Computed values

sphalerite-type cadmium telluride, +2.25% shear strain between [110] and [001] / sX-LDA / calculated band gap 1.1 eV [experiment: unstrained CdTe (F-43m): band gap = 1.5 eV (bulk)]
KIrS2 (P-3m1) / DFT-r2SCAN / calculated band gap 1.6 eV
MgOY<sub>3</sub> (Pm-3m) / rev-vdW-DF2 / calculated band gap 0.0 eV
AlTe (R3m), at 2 GPa / r²SCANh / calculated band gap 1.3 eV
Cs2PtF4Cl2 (I4/mmm) / WC / calculated band gap 1.8 eV
Co<sub>2</sub>LaLuSi<sub>2</sub> (Imma), +1.2% uniaxial strain along [100] / DFT-HSE06 (remark: doubtful) / calculated band gap 0.2 eV
Fe<sub>2</sub>Na<sub>2</sub>OTe<sub>2</sub> (I4/mmm) / DFT-HSE06 (remark: doubtful) / calculated band gap 1.3 eV
GeNiPd (P4/nmm), +1.5% uniaxial strain along [110] / DFT-HSE06 / calculated band gap 0.0 eV
ordered Sc<sub>0.5</sub>In<sub>0.5</sub>N (I4<sub>1</sub>/amd) / DFT-HSE06 / calculated band gap 2.4 eV
P<sub>2</sub>Sc<sub>3</sub>Se<sub>2</sub> (C2/m) / DFT-r2SCAN / calculated band gap 0.0 eV
ordered Mg<sub>0.25</sub>Cd<sub>0.25</sub>Hg<sub>0.5</sub>Se (I-42m), +0.8% uniaxial strain along [100] / DFT-r2SCAN / calculated band gap 0.6 eV
InGa2As3 (I-4m2) / DFT-r2SCAN / calculated band gap 0.5 eV
Ga<sub>2</sub>N<sub>2</sub>NbZr<sub>3</sub> (P3m1), on the lattice of Ti3NbGa2N2 / DFT-HSE06 / calculated band gap 0.0 eV
BaTiV2O8 (P-3m1) / DSH / calculated band gap 5.2 eV
ordered PbHg<sub>2</sub>Se<sub>1.5</sub>S<sub>1.5</sub> (P1), +3% biaxial strain in the (001) plane / BEEF-vdW (remark: doubtful: it relaxed to a cell whose proportions differ from the given one's by over 8%) / calculated band gap 1.3 eV
Ac<sub>3</sub>Br<sub>3</sub>ClH<sub>3</sub>I<sub>2</sub> (Cm) / r²SCAN+D3(BJ) / calculated band gap 4.5 eV
AlCHf<sub>2</sub> (R-3m) / DFT-HSE06 / calculated band gap 0.0 eV
In<sub>2</sub>Mg<sub>2</sub>O<sub>5</sub> (R3m), -1.5% uniaxial strain along [0001] / DD-r²SCANH / calculated band gap 4.0 eV
ordered BiSbS<sub>0.5</sub>Se<sub>0.5</sub>Te<sub>2</sub> (Cm), -1% uniaxial strain along [001] / optPBE-vdW / calculated band gap 0.5 eV
Ba<sub>4</sub>HIN<sub>2</sub> (R-3m), +2.25% uniaxial strain along [0001], other dimensions held / r²SCANh / calculated band gap 2.0 eV
CuRh<sub>2</sub>Ti (P4/mmm) / DFT-HSE06 / calculated band gap 0.0 eV
zinc-blende mercury telluride, at 2 GPa / r²SCANh / calculated band gap 0.2 eV [experiment: HgTe (zincblende, F-43m) at ambient pressure: band gap = 0.0 eV (298 K, zero-gap, direct)]
LiYS2 (I41/amd), +0.8% biaxial strain in the (001) plane / mBEEF / calculated band gap 2.8 eV
ordered Ge<sub>0.5</sub>Si<sub>3.5</sub>C (R3m), at 6 GPa / PBEsol+D3(BJ) / calculated band gap 0.0 eV
SSeTa (P2/m), on the lattice of PtSeS / DFT-HSE06 / calculated band gap 0.0 eV [experiment: unstrained SSeTa (phase not stated): band gap = 0 eV (a metal, no gap)]
CrF<sub>5</sub>Li<sub>2</sub>O (Cm) / DFT-r2SCAN / calculated band gap 2.0 eV
4H-zinc sulfide, +4.5% shear strain between [1-100] and [11-20] / B3PW91 / calculated band gap 3.6 eV [experiment: unstrained ZnS (4H, P63mc): band gap = 3.85 eV]
CdK<sub>2</sub>S<sub>4</sub>Sn (I-4), at 1 GPa / HISS+SOC / calculated band gap 3.4 eV [experiment: CdK2S4Sn (monoclinic) at ambient pressure: band gap = 2.2 eV]
Cu2InBSe4 (I-4) / DFT-HSE06 / calculated band gap 1.7 eV
Lu<sub>2</sub>Se<sub>3</sub> (lutetium(III) selenide) (C2/m) / DFT-r2SCAN / calculated band gap 1.6 eV
As<sub>2</sub>AuGe (C2/m) / HISS+SOC / calculated band gap 0.0 eV
Al<sub>2</sub>CoGa (Cmcm) / r²SCAN+rVV10 / calculated band gap 0.0 eV